crystal	space group	case	theory	remark	result
FeRh2Ga3	P4/mmm	on the lattice of FeRh2Al3	HSE	-	density of states within about 0.2 eV of the Fermi level 0.180 states/eV per atom; shear modulus (Hill average) 116.0 GPa; Young's modulus (Hill average) 299.6 GPa; elastic constant C11 389.0 GPa; elastic constant C12 163.7 GPa; elastic constant C13 165.6 GPa
AgCo2GaTe4	I-42m	-	GGA-PBEsol	not the ground state; doubtful	density of states within about 0.2 eV of the Fermi level 0.866 states/eV per atom
Ta3Nb4C2N5	R3m	-	r²SCAN	-	formation energy -1.0 eV per atom
Ta2Se3	P21/m	-	HSE	-	density of states within about 0.2 eV of the Fermi level 0.296 states/eV per atom
TiCu3	Pm-3m	-	MACE-MPA-0 (machine-learned potential)	-	shear modulus (Hill average) 29.43 GPa; Young's modulus (Hill average) 81.20 GPa; elastic constant C11 126.7 GPa; elastic constant C12 104.8 GPa; elastic constant C44 55.51 GPa; Poisson's ratio (Hill average) 0.379
PtAu4	Immm	-	HSE	-	calculated band gap 0.0 eV
Zr2S3	C2/m	-2.25% uniaxial strain along [100], other dimensions held	GGA-PBEsol	-	reflectance at 589 nm 30.95 %; refractive index at 589 nm 1.899; extinction coefficient at 589 nm 1.611; refractive index at 193 nm 2.265; extinction coefficient at 193 nm 2.016
W2Rh2CoAl5	P-1	P-1 order	PET-OMat-S (machine-learned potential)	-	shear modulus (Hill average) 72.87 GPa; Young's modulus (Hill average) 191.2 GPa; highest zone-centre vibration of the computed cell 380.4 cm⁻¹; energy relative to the C2/m order 2.521 meV/atom; Poisson's ratio (Hill average) 0.312; longitudinal speed of sound in a polycrystal 5.438 km/s
CH4	I-43m	at 1 GPa	DFT-LDA	-	calculated smallest direct gap 7.807 eV
Ba2CoPtN	P4/mmm	on the lattice of Ca2CoPtN	WC	-	density of states within about 0.2 eV of the Fermi level 0.355 states/eV per atom
Ta4CrFe3	I4/mmm	I4/mmm order with 50% unlike pairs	MACE-MPA-0 (machine-learned potential)	-	bulk modulus 235 GPa
LaIr2In2	I4/mmm	-	SevenNet-l3i5 (machine-learned potential)	doubtful: it relaxed to a cell whose proportions differ from the given one's by over 8%	lowest optical phonon at the zone centre (negative if imaginary) -48.24 cm⁻¹
PdCo2Pt5Ni2	P2/m	-	HSE	doubtful	volume 14 Å³ per atom
Pb5MgSe3Te3	P3m1	-4.5% biaxial strain in the (11-20) plane, other dimensions held	HSE	-	calculated band gap 0.4 eV
ZrNiSb	Cmcm	-	r2SCAN+D3(BJ)	-	density of states within about 0.2 eV of the Fermi level 0.647 states/eV per atom
In2Ga2B4AsP7	P1	P1 order with 17% unlike pairs	HSE	doubtful: a label or description may not fit the structure that was computed	calculated smallest direct gap 1.015 eV; energy relative to the P1 order with 32% unlike pairs 5.605 meV/atom